First-principles data

compound & space group & case & method & remark & result \\
\hline
carbon dangling bond back-bonded to three silicon atoms near the interface of SiO$_2$ on the polar basal faces of 4H-SiC (model #3) & - & 0.8 Å into the 4H-SiC from interface 2, the C face, (000-1), of 4H-SiC against SiO2, total charge 0, reaction: C• + H2 → C-H + H & r²SCAN + harmonic transition-state theory & one path at one site in one model; only H's modes are counted; no tunnelling; the same calculation in HSE06 missed its lab check & forward H/D kinetic isotope effect at 125 °C 4.3; factor by which the reverse reaction is faster with hydrogen than with deuterium at 125 °C 2.7 \\
perovskite BaTiO3 with 4 Sr for Ba and 4 Zr for Ti in 8 formula units & - & one quasi-random cell, stress-free, space group P1, pseudocubic axes a ≤ b ≤ c & r²SCAN+rVV10 & this method missed its lab check; the cell is polar, so this may be a frozen ferroelectric's response & wavenumber of the soft transverse optical phonon polarised along a 66 cm^-1; soft-mode frequency (E ∥ b) 114 cm^-1; polar soft-mode frequency ω$_{SM}$ along c 66 cm^-1; Δε$_{soft}$/ε$_{ion}$ along a 0.10; soft-mode fraction of the ionic dielectric constant along b 0.25; soft-mode fraction of the ionic dielectric constant along c 0.13 \\
Re & P63/mmc & in shear on (0001) along [2-1-10], other stresses relaxed & RPBE & in r2SCAN the structure is unstable, or nearly so, even before it's strained & Cauchy shear stress τ under 15.8% shear deformation 16.0 GPa; Cauchy shear stress τ under 17.5% shear deformation 15.1 GPa \\
(110)-oriented CoF$_2$ surface & - & reaction Co(acac)2* → Co vacancy + Co(acac)2(g) at a top Co atom (originally bonded to 5 F), A = 1.25 nm² per surface cell & RPBE//r²SCAN+rVV10 & not checked against measurements; another spin state is close in energy; crowded by its periodic images; its electronic state is in doubt & energy to desorb the etch product -1.29 eV \\
a free-standing (001) film of 6 cation layers cut from polar orthorhombic (Pca21) HfO2 & - & polar axis c, 1×2 cell, with 2 × (OH⁻ added on the positive face and H⁺ added on the negative face), doped with 2 N for O and 1 O vacancy per 52 Å² cell, dopants in the middle layers & r²SCAN on r²SCAN+rVV10 geometries & not checked against measurements; the doped film is only metastable; includes a rearrangement of a face & reaction energy for N doping by NH$_3$ with H$_2$O given off 3.031 eV per N \\
SiH$_2$I$_2$* dissociation to SiH$_2$I* + I* over Si-precovered, Si-terminated tetragonal WSi$_2$(112) (14.5 adatoms/nm²) & - & lateral cell area: 1.24 nm² & r²SCAN+rVV10//rev-vdW-DF2 & not checked against measurements; the surface itself rearranges; the layer rearranges into a lower form than its reference; an adsorbed state may be short-lived; the search may have missed a lower arrangement of the layer & reaction energy at infinite separation of the adsorbed species -1.48 eV \\
antipolar orthorhombic (Pbca) Hf0.5Zr0.5O2 with Cr on 18.8% of the cation sites and compensating vacancies on 4.69% of the O sites & - & stress-free, one quasi-random Hf13Zr13Cr6O61 cell & HSE06 on r²SCAN+rVV10 geometries & not checked against measurements & highest occupied level relative to that of the polar Pca2_1 phase, aligned at the anions -0.22 eV; conduction band minimum relative to that of the polar Pca21 phase (aligned at the anions) -0.83 eV \\
decomposition of CoH(PF$_3$)$_4$* to CoH(PF$_3$)$_3$* + PF$_3$* on the (100) face of CoSi terminated by both cobalt and silicon and carrying 20.5 Co adatoms per square nanometer & - & lateral cell area: 1.56 nm² & harmonic transition-state theory on optB88-vdW//rev-vdW-DF2 & the same calculation in rev-vdW-DF2 missed its lab check on clean surfaces' barriers; the path may rise further; only an estimate, as no saddle converged; may be too fast, as any rise to the separated fragments isn't counted; further bonds break past the saddle & log10 of the fraction of gas-phase collisions with the surface that lead to reaction at 300 °C -0.1 \\
alpha-quartz silica & P3$_2$21 & Hg-for-Si substitution (Hg$_{Si}$), charge -1, spin 1/2, about C2 symmetry, nucleus: Hg with 4 O at 1.98 to 2.20 Å, part of the defect and with the most spin & HSE & - & local spin population from Voronoi analysis 0.233 electrons; p-orbital spin population in the atom's PAW sphere 0.005 electrons; N$_d$↑ − N$_d$↓ in the atom's PAW sphere 0.205 electrons \\
zinc sulfide & F$\bar{4}$3m & N_S at the Zn core of the 30° Shockley partial dislocation, Burgers vector 1/6⟨112⟩, line along ⟨110⟩, glide plane (111), core structure: glide set, unreconstructed, one defect per 15.2 Å of line & r²SCAN & this method missed its lab check in Si; includes the potential of a charged line, which depends on the cell & dislocation binding energy for a Fermi level 0.99 eV above the valence band maximum, positive if attractive 0.86 eV; dislocation binding energy for a Fermi level 1.88 eV above the valence band maximum, positive if attractive 0.86 eV \\
ruthenium aluminide & Pm$\bar{3}$m & Al lattice sites left vacant at random, 6% of Al sites or 2.8 defects per 100 total sites, initial magnetic moments parallel & r²SCAN on PBEsol geometries & this functional tends to overestimate metals' moments; relaxed without spin & mean absolute value of the on-site magnetic moments m$_i$ 0.07 μ_B; highest absolute value of the atom-resolved magnetic moments m$_i$ 0.95 μ_B \\
an α-In2Se3-type monolayer of Al2Se2Te (Se-Al-Se-Al-Te from the bottom) & - & the polar form is the one with its fourfold metal below, in the reversed form with its fourfold metal above, on the polar form's lattice & r²SCAN+rVV10 & not checked against measurements & valence band maximum at 0.29 of the way from Γ to M relative to the upper vacuum level -5.107 eV; vacuum-aligned CBM at M (top-side vacuum reference) -2.757 eV \\
amorphous oxide with a metal composition of In:Ga:Zn = 2:1:1 & - & O atom (neighbours Ga at 1.88 Å (which has 4 O), Zn at 1.98 Å (4 O), Zn at 2.15 Å (5 O), In at 2.23 Å (6 O)), melt-quench model no. 8, without defects, 1 eV smearing, energy calibration from the experimental ZnO peak position & r²SCAN with a full core hole & such values missed their lab check; a learned potential made the glass & O K-edge onset energy (σ = 0.25 Mb) 532.24 eV; O K-edge XAS centroid (528–548 eV) 538.71 eV; 1st peak energy in O K-XANES (of 3 peaks) 534.5 eV; O K-edge XAS peak position (peak 2 of 3) 538.6 eV; position of the 3rd of 3 oxygen K-edge X-ray absorption peaks 541.7 eV \\
first reaction intermediate in the H$_3$O⁺-assisted hydrolytic scission of the Ge–O linkage of Ge(OH)$_3$–OGe(OH)$_3$ (modelling GeO$_2$) in water & - & 4 further explicit waters, etchant at 1 mol/L, associative path; at this point: adduct & B3LYP-D4/C-PCM & - & Ge(central)–O(leaving) bond length 1.785 Å \\
pentatitanium trisilicide & P6$_3$/mcm & Ar bound to the Si vacancy, 8 Ti neighboring Ar, counting the cost of forming the Si vacancy, chemical potentials from gas-phase Ar and elemental Si & r²SCAN+rVV10 on rescaled r²SCAN geometries & not checked against measurements & solution energy without ZPE correction 8.05 eV; E$_{sol}$ incl. r2SCAN ZPE 8.08 eV \\
CO on clean monoclinic ZrO$_2$(001) & - & undissociated, 0.93 molecules/nm² & r²SCAN+rVV10 & the surface is metastable, as it has a lower form; a bond of the surface opens & shortest C_ads–Zr_surf bond distance 2.25 Å; shortest O_ads–Zr_surf bond distance 2.12 Å; shortest C_ads–O_surf bond distance 1.31 Å; maximum change in C–O bond length upon adsorption 0.142 Å \\
α-AlF3(01-12) at its sixfold site & - & reaction Al* + 3 F* + 2 NH3(g) → Al vacancy + AlF3(NH3)2(g) at a top Al atom (originally bonded to 6 F), 1.92 nm² cell & HSE06-D3(BJ)//r²SCAN+rVV10 & not checked against measurements & ΔE$_{rxn}$ per atom removed (overall reaction) 2.58 eV \\
wet-etch step in which aqueous OH⁻ breaks the Ge-O bond of the SiGe oxide model Ge(OH)$_3$-OSiH$_3$ & - & 1 extra explicit H2O, 1 M etchant, associative mechanism & ωB97M-V/SMD//B3LYP-D4 & this method missed its lab check; the change with temperature is unreliable; with so few waters the barrier may be far off & activation free energy at 80 °C (largest rise from the reactants or any earlier minimum) 33.7 kJ/mol; log10 of the reaction rate per bond in 1/s from the Eyring equation at 80 °C with 1 M etchant 7.9 \\
reaction Rh(CH$_3$)(PF$_3$)$_2$* + H* → Rh(PF$_3$)$_2$* + CH$_4$* on the Rh(100) surface & - & - & rev-vdW-DF2 & the barrier may be far too high, as the path may not begin at the reactant's lowest pose & transition-state Rh–C bond length for the bond being broken 2.22 Å; C-H bond length in the transition state (forming bond) 1.58 Å; magnitude of the TS imaginary frequency with the slab atoms held fixed 830 cm^-1; net charge on the adsorbate at the saddle point (Bader partitioning) -0.04 e; ZPE correction to the forward barrier 0.02 eV \\
alpha-alumina & - & Pd-for-Al substitution (Pd$_{Al}$), charge -1, spin 1, about C3 symmetry, nucleus: Al with 6 O at 1.81 to 1.99 Å, 3.56 Å from the atom with the most spin, mean of 3 alike & DD-PBE0 on HSE06 geometries & the isotropic part lacks core polarization & ²⁷Al isotropic hyperfine coupling constant 0.94 MHz; axial part b of the aluminum-27 hyperfine interaction (A∥ = A$_{iso}$ + 2b) 0.48 MHz \\
gaseous RhCp(PMe3) & - & name: (cyclopentadienyl)(trimethylphosphine)rhodium & G0W0@ωB97X-D3(BJ)//ωB97X-D3(BJ) & not checked against measurements; a ground state's spin is unsure & binding energy of the occupied level numbered 7 from the HOMO, degenerate sets counted once 8.2 eV; binding energy of the occupied level numbered 8 from the HOMO, degenerate sets counted once 8.4 eV; binding energy of the occupied level numbered 9 from the HOMO, degenerate sets counted once 8.7 eV; binding energy of the occupied level numbered 10 from the HOMO, degenerate sets counted once 9.1 eV; binding energy of the occupied level numbered 11 from the HOMO, degenerate sets counted once 9.9 eV; binding energy of the occupied level numbered 12 from the HOMO, degenerate sets counted once 10.2 eV \\
gas-phase reaction of (η5-C5H5)Rh(η2-C2H4)2 with CH$_3$CH$_2$OH to form Rh(CH$_3$CH$_2$O)(C$_2$H$_4$)$_2$ and C5H6 & - & - & ωB97X-D3(BJ) & - & bond length r(Rh–C) (reactant 1, reacting bond) 2.20 Å; Rh–C Mayer bond order in the first reactant (reacting bond) 1.83; Rh Hirshfeld charge (first reactant) 0.37 e; reacting H-O bond distance in reactant 2 0.96 Å; H–O Mayer bond order in the second reactant (reacting bond) 0.98 \\
RuSi & Pm-3m & Ni on Si's site, rich limits set by the pure elements or spontaneous vacancies, ignoring other compounds & RPBE on r²SCAN geometries & not checked against measurements; may not be converged with the cell's size & solution energy of Ni under Ru-rich conditions, relative to bulk Ni 0.41 eV; solution energy of Ni under Si-rich conditions, relative to bulk Ni 0.88 eV \\
silicon & Fd$\bar{3}$m & Be_i at the 30° Shockley partial, Burgers vector 1/6⟨112⟩, line along ⟨110⟩, glide plane (111), core structure: glide set, with its core atoms paired along the line, one defect per 15.4 Å of line & HSE06 on r²SCAN geometries & not checked against measurements & most stable charge state at the dislocation core with the Fermi level at mid-gap 0.00 e; stable q (bulk site, E$_F$ − E$_V$ = E$_g$/2) 1 e; ε(+2/0) − E$_{VBM}$,bulk at the core 0.25 eV; charge transition level ε(+2/+1) in the bulk, relative to the VBM 0.42 eV; charge transition level ε(+1/0) in the bulk, relative to the VBM 0.89 eV \\